When the reaction HfCp(NMe2)3 → C11H22HfN3* + H* (by C-H scission; HfCp(NMe2)3 = (cyclopentadienyl)tris(dimethylamido)hafnium) at a full inhibitor layer of benzotriazole (bound by benzotriazole → C6H5N3*; 2.0 per nm²) on clean W(110) (1.48 nm² cell) is calculated with optB88-vdW//r2SCAN+rVV10 (remark: not checked against measurements; an unconfirmed saddle), the transition-state energy (relative to the separated reactants) is -0.12 eV, the activation barrier (from the adsorbed state) is 1.22 eV and the shift of the transition-state energy by the inhibitor (inhibited less uninhibited surface, each at its best site) is 2.40 eV.

We ran HSE06-D3(BJ)//r2SCAN+rVV10 on the reaction N-H* + MoCl5 → N-MoCl4* + HCl at a full inhibitor layer of benzoic acid (bound by PhCOOH + NH2* → C7H5O2* + NH3; 4.3 per nm²), less one molecule per cell, on NH2/NH-terminated amorphous Si3N4 (4.3 NH2/nm², 4.3 NH/nm²) (1.16 nm² cell) (remark: not checked against measurements; its edge-sharing tetrahedra may be unusually reactive; one patch of a glass that a learned potential made; the slab has a lower form) and found that its transition-state energy (relative to the separated reactants) is 1.20 eV, its shift of the transition-state energy by the inhibitor (inhibited less uninhibited surface, each at its best site) is 2.46 eV, its reaction energy (from the separated reactants to the adsorbed products) is 0.74 eV and its reaction energy (from the separated reactants to the separated products) is -0.22 eV.

We ran ωB97M-V//r2SCAN+rVV10 with a CCSD(T) cluster correction on the reaction O-H* + benzaldehyde → O-(benzaldehyde·H)* on methylated a-SiO2 (SiOCH model) with 2.8 Si-CH3 and 1.4 OH per nm² (1.45 nm² cell) (remark: r2SCAN+rVV10 missed its lab check on barriers; one patch of a glass that a learned potential made; the slab may have a lower form) and found that its transition-state energy (relative to the separated reactants) is 0.92 eV.

We ran HSE06-D3(BJ)//r2SCAN+rVV10 on the reaction [C2H3O2]* + HfCp2Cl2 → Cl* + [C2H3O2]Hf(C5H5)2Cl* (HfCp2Cl2 = dichlorobis(cyclopentadienyl)hafnium) at a full inhibitor layer of acetic acid (bound by AcOH + OH* → C2H3O2* + H2O; 6.7 per nm²), less one molecule per cell, on OH-terminated amorphous HfO2 (6.7 OH nm⁻²) (1.19 nm² cell) (remark: not checked against measurements; an unconfirmed saddle; one patch of a glass that a learned potential made) and found that its transition-state energy (relative to the separated reactants) is 0.58 eV and its activation barrier (from the adsorbed state) is 1.40 eV.

We ran r2SCAN+rVV10 on the reaction Zr-O + NH3 → Zr-NH2 + H-O of one molecule with one Zr-O bond in vitreous ZrO2 (at one 2.05 Å bond picked as typical, with the attacked Zr bonded to 7 O, and the leaving O to 3 Zr at angles of 98° and 140° to the bond) (remark: barely checked against measurements; a learned potential made the glass; other bonds change too; probably about 0.2 eV too low, to judge by coupled cluster on molecules; the search is unsure in glasses with a metal; the attacked bond doesn't fully break; includes a lasting rearrangement of the glass) and found that its transition-state energy (relative to the free gas and the empty glass) is 2.44 eV.

When the reaction Ru(EtCp)2 → C14H17Ru* + H* (by C-H scission; Ru(EtCp)2 = bis(ethylcyclopentadienyl)ruthenium) at a full inhibitor layer of 2,2,6,6-tetramethyl-3,5-heptanedione (enol) (bound by Hthd → C11H19O2* + ½ H2; 1.9 per nm²), less one molecule per cell, on clean Ru(0001) (1.57 nm² cell) is calculated with optB88-vdW//r2SCAN+rVV10 (remark: not checked against measurements; the inhibitors move aside, over an unknown barrier), the transition-state energy (relative to the separated reactants) is -0.35 eV, the activation barrier (from the adsorbed state) is 0.86 eV, the shift of the transition-state energy by the inhibitor (inhibited less uninhibited surface, each at its best site) is 1.33 eV and the reaction energy (from the separated reactants to the adsorbed products) is -1.06 eV.

We ran r2SCAN+rVV10 on the reaction Hf(NMe2)4 → Hf(NMe2)3* + NMe2* (Hf(NMe2)4 = tetrakis(dimethylamido)hafnium) at a full inhibitor layer of (dimethylamino)trimethylsilane (bound by SiMe3(NMe2) → SiC5H14N* + ½ H2; 2.0 per nm²) on bare Co(0001) (1.47 nm² cell) (remark: not checked against measurements; a structure isn't fully relaxed; from a constrained structure, not a true saddle; the inhibitors move aside, over an unknown barrier) and found that its transition-state energy (relative to the separated reactants) is 1.47 eV and its activation barrier (from the adsorbed state) is 2.34 eV.

We ran HSE06-D3(BJ)//r2SCAN+rVV10 on the reaction O-H* + MoOF4 → O-MoOF3* + HF at a full inhibitor layer of (dimethylamino)trimethylsilane (bound by SiMe3(NMe2) + H* → SiC3H9* + C2H7N; 2.7 per nm²) on amorphous Al2O3 with 7.2 OH per nm² (1.11 nm² cell) (remark: not checked against measurements; one patch of a glass that a learned potential made; the slab has a lower form) and found that its transition-state energy (relative to the separated reactants) is 0.38 eV, its activation barrier (from the adsorbed state) is 1.10 eV, its shift of the transition-state energy by the inhibitor (inhibited less uninhibited surface, each at its best site) is 1.70 eV, its reaction energy (from the separated reactants to the adsorbed products) is -0.26 eV and its reaction energy (from the separated reactants to the separated products) is -0.03 eV.

When the reaction [CH3S]* + MoCl5 → Cl* + [CH3S]MoCl4 at a full inhibitor layer of methanethiol (bound by MeSH → CH3S* + ½ H2; 7.8 per nm²) on bare Mo(110) (1.54 nm² cell) is calculated with r2SCAN+rVV10 (remark: not checked against measurements; from a constrained structure, not a true saddle), the transition-state energy (relative to the separated reactants) is -0.91 eV.

When the reaction O-H* + Ru(tmm)(CO)3 → O-Ru(CO)3(tmm·H)* (Ru(tmm)(CO)3 = tricarbonyl(trimethylenemethane)ruthenium) at a full inhibitor layer of bis(dimethylamino)dimethylsilane (bound by SiMe2(NMe2)2 + H* → SiC4H12N* + C2H7N; 3.1 per nm²) on OH-terminated amorphous Ta2O5 (4.7 OH nm⁻²) (1.27 nm² cell) is calculated with r2SCAN+rVV10 (remark: not checked against measurements; from a constrained structure, not a true saddle; one patch of a glass that a learned potential made; the slab has a lower form; the true top may be higher), the transition-state energy (relative to the separated reactants) is 2.15 eV, the activation barrier (from the adsorbed state) is 2.60 eV and the shift of the transition-state energy by the inhibitor (inhibited less uninhibited surface, each at its best site) is 1.89 eV.

When the reaction P-O + H2 → P-H + H-O of one molecule with one P-O bond in borophosphosilicate glass with three B and two P to 14 Si (modelled as Si28B6P4O75) (at one 1.58 Å bond picked for a low transition state, with the attacked P bonded to 4 O, and the leaving O to 1 P and 1 Si at an angle of 122° to the bond) is calculated with rev-vdW-DF2 on r2SCAN+rVV10 geometries (remark: barely checked against measurements; the glass is a bond-switching model; probably about 0.2 eV too low, to judge by coupled cluster on molecules; the highest of 3 saddles; the H passes by way of another atom; a higher saddle may lie on the way), the transition-state energy (relative to the free gas and the empty glass) is 1.01 eV and the activation barrier (from the molecule's lowest state beside the bond) is 1.05 eV.

We ran optB88-vdW//r2SCAN+rVV10 on the reaction RuO4 → RuO3* + O* at a full inhibitor layer of trimethoxy(propyl)silane (bound by Si(nPr)(OMe)3 → SiC5H13O2* + CH3O*; 1.7 per nm²), less one molecule per cell, on bare TiN(100) (1.78 nm² cell) (remark: not checked against measurements; from a constrained structure, not a true saddle; its electronic state is in doubt) and found that its transition-state energy (relative to the separated reactants) is -7.52 eV and its shift of the transition-state energy by the inhibitor (inhibited less uninhibited surface, each at its best site) is -1.45 eV.